DFT results

When cobalt on a lattice site in diamond-cubic Ge [No. 227] (at the measured lattice, charge 0, spin 1/2, about C3v symmetry, nucleus: Ge with 4 Ge at 2.45 Å, 6.18 Å from the atom with the most spin, mean of 3 alike) is calculated with r²SCAN on HSE06 geometries (remark: may be spin-contaminated; the isotropic part lacks core polarization), the isotropic ⁷³Ge hyperfine constant is -8.64 MHz and the b(⁷³Ge) (hyperfine tensor with A∥ = a + 2b) is 0.30 MHz.